amorphous As39Ge26S35
functional: r²SCAN with HSE06's shift
remark: a learned potential made the glass
refractive index (1550 nm): 3.005